Calculated properties

## Sn-O bond cleavage of the Sn(CH$_{3}$)$_{2}$(OH)-OSn(OH)$_{2}$CH$_{3}$ cluster for a tin-oxo resist, by OH⁻ anion in aqueous solution, 1 M etchant, +3 explicit H2O, hydrolytic cleavage
LC-ωPBE-D3(BJ)/SMD//B3LYP-D4 results
remark: this method missed its lab check; rough, as its top isn't a saddle; the metal has fewer neighbors than in many solids, so may react far more easily than its film; the metal may hold too few waters; ωB97M-V's barriers on metals are below measured ones; forms with a further bridge, which can be much lower, were left out
largest free energy barrier at 25 °C measured from the reactants or any preceding minimum: 13.9 kJ mol⁻¹
log10 of the pseudo-first-order Eyring rate constant per bond in s⁻¹ at 25 °C and 1 mol/L etchant: 10.4

## Si-N bond breaking by H2O (H$_{3}$PO$_{4}$-assisted, aqueous, Si3N4 cluster model Si(NH$_{2}$)$_{3}$-N(SiH$_{3}$)$_{2}$), extra explicit waters: 3, etchant: 1 M, mechanism: associative, path: alternative to the lowest found
ωB97M-V/C-PCM//B3LYP-D4 results
remark: this method missed its lab check; ωB97M-V's Si-N barriers are far below those from measured etch rates
largest free energy barrier at 25 °C measured from the reactants or any preceding minimum: 80.0 kJ mol⁻¹

## Si–N bond cleavage in Si(CH$_{3}$)$_{3}$-NHSiH$_{3}$ (SiCN cluster model) by OH⁻ and N(CH$_{3}$)$_{4}$⁺ in aqueous solution, 3 extra explicit H2O, [preassociated etchant] = 1 M, associative mechanism
PBE0-D3(BJ)/SMD//B3LYP-D4 results
remark: this method missed its lab check; ωB97M-V's Si-N barriers are far below those from measured etch rates
largest free energy barrier at 25 °C measured from the reactants or any preceding minimum: 93.1 kJ mol⁻¹
log10 of the pseudo-first-order Eyring rate constant per bond in s⁻¹ at 25 °C and 1 mol/L preassociated etchant: -3.5

## breaking of the Zr-O bond in a cluster model of ZrO$_{2}$, Zr(OH)$_{3}$-OZr(OH)$_{3}$, on reaction with HF in the aqueous phase, 1 M etchant, 2 extra explicit solvent waters, competing path to the lowest found, bond from metal to incoming group forms first
ωB97M-V/SMD//B3LYP-D4 results
remark: this method missed its lab check; the metal has fewer neighbors than in many solids, so may react far more easily than its film; the metal may hold too few waters; ωB97M-V's barriers on metals are below measured ones; forms with a further bridge, which can be much lower, were left out
largest free energy barrier at 25 °C measured from the reactants or any preceding minimum: 51.8 kJ mol⁻¹

## oxidation of the Si-Si bond in the silicon cluster model Si(SiH$_{3}$)F$_{2}$-SiH$_{3}$ by H$_{2}$O$_{2}$ in aqueous solution, no additional explicit waters, 1 M etchant, concerted oxidation
DLPNO-CCSD(T)/CBS//B3LYP-D4 plus ωB97M-V/SMD solvation results
remark: this method missed its lab check; a closed shell was kept, though an open one is lower
largest free energy barrier at 25 °C measured from the reactants or any preceding minimum: 115.6 kJ mol⁻¹
log10 of the pseudo-first-order Eyring rate constant per bond in s⁻¹ at 25 °C and 1 mol/L etchant: -7.5

## aqueous oxidation of the Si-Si bond of SiH(OSiH3)2-SiH3 (a cluster model of silicon's native oxide) by H2SO5, one-step oxidation mechanism, with 3 additional explicit waters, etchant as a preformed complex at 1 M
PBE0-D3(BJ)/SMD//B3LYP-D4 results
remark: this method missed its lab check
largest free energy barrier at 25 °C measured from the reactants or any preceding minimum: 94.4 kJ mol⁻¹
log10 of the pseudo-first-order Eyring rate constant per bond in s⁻¹ at 25 °C and 1 mol/L preassociated etchant: -3.7

## water attack on cluster-modeled SiGe (Si(GeH$_{3}$)(OH)F-GeH$_{3}$) with Si-Ge bond rupture in aqueous solution, 3 additional explicit water molecules, pure water, associative mechanism
r2SCAN-D4/SMD//B3LYP-D4 results
remark: this method missed its lab check; ωB97M-V's barriers for Ge and SiGe are far above those from measured etch rates
largest free energy barrier at 25 °C measured from the reactants or any preceding minimum: 59.6 kJ mol⁻¹
log10 k (Eyring, per bond, k in s⁻¹, 25 °C, pure water): 2.4

## the aqueous cleavage of the Si-N bond of Si(OSiH3)(NH2)2-NHSiH3 (a cluster model of silicon oxynitride) by OH⁻ with N(CH3)4⁺, 3 further explicit waters, etchant at 1 mol/L, its parts already together, an alternative to the lowest path found, associative path
LC-ωPBE-D3(BJ)/SMD//B3LYP-D4 results
remark: this method missed its lab check; ωB97M-V's Si-N barriers are far below those from measured etch rates
largest free energy barrier at 25 °C measured from the reactants or any preceding minimum: 58.5 kJ mol⁻¹